Calculated properties

compound, symmetry, system, theory, remark, result
Sr3Zn3Ga, P-1, "Cu_Zn center (next to 2 Zn), substituted fraction x = 1/12", r²SCAN+SOC, -, density of states within about 0.4 eV of the Fermi level 0.623 states/eV per atom
La2Pd5P2, P4/mmm, "C_i (q = 0) center, vs. pure elements, 36 atoms/cell", HSE06, doubtful: it includes the strain energy of another functional's geometry, formation energy 1.94 eV
PoHgSe2, C2/m, -, HSEsol, -, calculated smallest direct gap 1.091 eV; hole mass (harmonic mean over directions) 0.494 m_e
CaO2, C2/c, "(010) surface, 7.1 Å film", HSE06, -, calculated band gap 3.88 eV
Ti2WSi2, -, "(101) film, about 11 Å thick (on the ordered crystal's own axes), with Hf for the outermost Ti", r2SCAN, -, work function 3.73 eV
Y5SnSi2, I4/mcm, "V_Si (q = 0) center, supercell size: 32 atoms", optPBE-vdW, -, density of states within about 0.4 eV of the Fermi level 1.084 states/eV per atom
ordered Sc0.5In0.5N, Pmmm, "V_N (q = 0) center (next to 2 In and 4 Sc), vs. pure elements, 24 atoms/cell", r2SCAN, -, formation energy 3.28 eV
ScAu5, P-62m, "(10-10) surface, 17.3 Å film", r²SCAN+SOC, -, density of states within about 0.2 eV of the Fermi level 0.461 states/eV per atom